Computed values

[DFT-r2SCAN] Fe3Mn5 [#65]: net moment = 1.1 μB per atom
[r2SCAN+U+rVV10] Ba2S3 [#109]: net moment = 0.0 μB per atom
[r2SCANh] BaTa2O6 (barium metatantalate) [#55]: net moment = 0.0 μB per atom
[DFT-r2SCAN] Mg2O5Sr3 [#71]: net moment = 0.0 μB per atom
[DFT-r2SCAN] Al11La3 [#71]: net moment = 0.0 μB per atom
[r2SCAN+rVV10] TmPO4 (thulium phosphate) [#141] (remark: 4f moments left out): net moment = 0.0 μB per atom
[r2SCAN+rVV10] BiAs2S4 [P1]: net moment = 0.0 μB per atom
[DFT-r2SCAN] HgLiO4P [#113]: net moment = 0.0 μB per atom
[DFT-r2SCAN] CuRbTe3Zr [#63]: net moment = 0.0 μB per atom
[HSEsol] CuHgMn2O6 [C2/m]: net moment = 0.0 μB per atom
[optB86b-vdW] La3N6Nb2 [#139]: net moment = 0.0 μB per atom
[r2SCAN+rVV10] O4S3Y4 [#38]: net moment = 0.0 μB per atom